Simulation summary

According to r2SCAN meta-GGA, Sr2SnPbBr8 (C2/m) has a hole mass (harmonic mean over directions) of 1.162 m_e.
According to GLLB-SC, phosphorus trichloride (No. 173) (remark: doubtful) has a hole mass (harmonic mean over directions) of 9.142 m_e.
According to WC, Cl1 F2 Na3 (No. 164) (remark: doubtful) has a hole mass (harmonic mean over directions) of 1.159 m_e.
At the N12 level, Ag2 Hf1 Te4 Zn1 (No. 82) shows a hole mass (harmonic mean over directions) of 0.514 m_e.